We ran r2SCAN on Ag2ZnTiS3Te [Cm] and found that its direction-averaged hole mass mh (harmonic mean) is 1.074 m_0.

When BaCaY4O8 [F-43m] is calculated with r²SCAN+D3(BJ), the direction-averaged hole mass mh (harmonic mean) is 1.802 m_0, the highest zone-center phonon frequency of the computed cell is 586.2 cm⁻¹ and the alloy formation enthalpy from the Fd-3m parent compounds BaY2O4 and CaY2O4 is 11.14 meV per atom.

We ran PBEsol on Ge1 Mg4 O8 Si1 [F-43m, no. 216] and found that its direction-averaged hole mass mh (harmonic mean) is 2.129 m_0, its Voigt–Reuss–Hill shear modulus is 107.6 GPa, its polycrystalline Young's modulus (Hill) is 267.6 GPa, its highest zone-center phonon frequency of the computed cell is 778.6 cm⁻¹, its alloy formation enthalpy from the Fd-3m parent compounds Mg2SiO4 and Mg2GeO4 is 4.437 meV per atom and its Voigt-Reuss-Hill Poisson ratio ν_VRH is 0.243.

When Mg4CdO5 [I4/m] is calculated with PBEsol (remark: doubtful), the direction-averaged hole mass mh (harmonic mean) is 1.593 m_0.

When Hg2 S1 Se4 Zn3 [R3m, no. 160] is calculated with r²SCAN+SOC (remark: doubtful: the gap is so narrow that the bands may be inverted), the direction-averaged hole mass mh (harmonic mean) is 0.134 m_0.

We ran PBEsol on Hg2 Mg2 S3 Se1 [R3m, no. 160] (remark: doubtful: the gap is so narrow that the bands may be inverted) and found that its direction-averaged hole mass mh (harmonic mean) is 0.166 m_0.

When Ba1 Br1 N1 Sr1 [R-3m, no. 166] is calculated with r2SCAN, the direction-averaged hole mass mh (harmonic mean) is 3.251 m_0.

When Br1 Cl1 O6 Tl2 [R3m, no. 160] is calculated with PBEsol, the direction-averaged hole mass mh (harmonic mean) is 1.543 m_0, the Voigt–Reuss–Hill shear modulus is 9.84 GPa, the polycrystalline Young's modulus (Hill) is 25.14 GPa, the elastic tensor component C11 is 43.82 GPa, the elastic tensor component C12 is 18.32 GPa and the elastic tensor component C13 is 13.02 GPa.

We ran LDA on Pb4 S3 Se3 Zn2 [P3m1, no. 156] and found that its direction-averaged hole mass mh (harmonic mean) is 0.576 m_0.

When Ge1 Li2 Te4 Zn1 [I-4, no. 82] is calculated with r2SCAN, the direction-averaged hole mass mh (harmonic mean) is 0.356 m_0.

When H1 Na1 Se1 [P2_1/m, no. 11] is calculated with r2SCAN (remark: doubtful), the direction-averaged hole mass mh (harmonic mean) is 0.711 m_0.

We ran PBEsol on Ag3 Cu1 Se6 Si2 [P1, no. 1] and found that its direction-averaged hole mass mh (harmonic mean) is 0.653 m_0, its Voigt–Reuss–Hill shear modulus is 17.70 GPa, its polycrystalline Young's modulus (Hill) is 48.37 GPa, its highest zone-center phonon frequency of the computed cell is 440.4 cm⁻¹, its alloy formation enthalpy from the Cmc21 parent compounds Cu2SiSe3 and Ag2SiSe3 is 4.883 meV per atom and its Voigt-Reuss-Hill Poisson ratio ν_VRH is 0.366.

When Ba1 Nb4 O12 Sr1 [P2/m, no. 10] is calculated with mTASK (remark: doubtful), the direction-averaged hole mass mh (harmonic mean) is 1.799 m_0.

When Be1 Cd3 S1 Te3 [P3m1, no. 156] is calculated with r2SCAN, the direction-averaged hole mass mh (harmonic mean) is 0.292 m_0.

We ran WC on In1 Li1 Pd1 Zr1 [F-43m, no. 216] and found that its direction-averaged hole mass mh (harmonic mean) is 0.680 m_0.

We ran LDA on Cd5ZnTe4Se2 [Cm] and found that its direction-averaged hole mass mh (harmonic mean) is 0.110 m_0.